Calculated properties

TaSnSe2S2 [P2/m], m/n superlattice, m = 2, n = 2
functional: DFT (LDA)
theoretical energy gap: 0.00 eV

AlVO4 [P63mc]
functional: PET-OMat-S (machine-learned potential)
volume per atom: 21.8 Å3/atom

SiGeN2O [Cm], 1 + 1 superlattice
functional: DFT (r2SCAN)
electron band mass: 0.45 mₑ

L12 Fe3Pt
functional: PET-OMat-S (machine-learned potential)
formation energy per atom: -0.08 eV atom⁻¹

LuIr3B2 [P6/mmm]
functional: DFT-PBEsol
volume per atom: 13.0 Å3/atom

MoWO6 [Pmm2], m/n superlattice, m = 3, n = 3
functional: DFT-PBE
theoretical energy gap: 0.17 eV

TaGa3 [I4/mmm]
functional: DFT-PBEsol
near-Fermi-level density of states (DOS, window half-width ≈ 0.4 eV): 0.256 states/eV per atom

PdIr [P-6m2], m/n superlattice, m = 1, n = 1
functional: MS2
remark: doubtful: it includes the strain energy of another functional's geometry
formation energy per atom: 0.22 eV atom⁻¹

FeNiB2 [Amm2]
functional: DFT-PBE
remark: doubtful: it includes the strain energy of another functional's geometry
formation energy per atom: -0.34 eV atom⁻¹

Al2AsP [Pmmm], m/n superlattice, m = 3, n = 3
functional: GFN1-xTB (tight binding)
volume per atom: 16.8 Å3/atom

Nb6InPt [Pm-3], m/n superlattice, m = 1, n = 1
functional: rSCAN
remark: doubtful: it includes the strain energy of another functional's geometry
formation energy per atom: -0.23 eV atom⁻¹

TaVCo6 [Cmmm], m/n superlattice, m = 1, n = 1
functional: DFT-PBEsol
near-Fermi-level density of states (DOS, window half-width ≈ 0.4 eV): 1.178 states/eV per atom
spin polarization ratio near the Fermi energy: -28.80 %
highest spin magnetic moment among all atomic sites: 0.950 μ_B

BiAsSe2Te, 2D slab, 2L, parallel, top-layer Te over bottom-layer Se
functional: DFT (LDA)
remark: doubtful
E_vac − E_CBM: 5.35 eV

infinite-layer CaCoO2 [P4/mmm]
functional: WC
remark: doubtful: it includes the strain energy of another functional's geometry
formation energy per atom: -1.94 eV atom⁻¹

sodium chloride (NaCl)
functional: GW (G₀W₀@PBE)
theoretical energy gap: 8.13 eV
experiment: band gap 8.8 eV (single crystal, approximate, from Wannier-Mott exciton series limit)

rhodium (Rh)
functional: DFT-PBEsol
average distance from each atom to its closest neighbor: 2.672 angstrom
cell length a: 3.779 angstrom
mean interatomic distance between rhodium and its 12 nearest neighbouring atoms: 2.672 angstrom
experiment: a = 3.805 Å (fcc)